DFT results

## TlInP2S7 in C2, As substituting for P, 1 in 6
HSE06@PBE results
computed widest gap near the Fermi level: 2.838 eV
computed gap between filled and empty levels: 2.838 eV

## tetragonal rutile-type O$_2$Sn, at a (001) biaxial strain of +3%
PBE results
computed widest gap near the Fermi level: 0.461 eV
computed gap between filled and empty levels: 0.461 eV
expt.: O2Sn (P42/mnm): band gap = 3.6 eV (n-type)

## Al$_6$Ca$_4$O$_{13}$ in I-43m, nitrogen-on-oxygen substitution (N$_{\mathrm{O}}$) (3-fold site), 7.69% N-doped
PBE results
computed widest gap near the Fermi level: 2.192 eV
computed gap between filled and empty levels: 1.264 eV

## langasite-type Ga$_3$O$_{14}$Si$_2$Sr$_3$Ta, neutral tantalum-on-gallium antisite defect (Ta$_{\mathrm{Ga}}$), calculated in a cell of 46 atoms
r²SCAN results
remark: doubtful: the moment doesn't fit the electron count, so bands are partly filled on this k-mesh
computed widest gap near the Fermi level: 4.195 eV
computed gap between filled and empty levels: 0.000 eV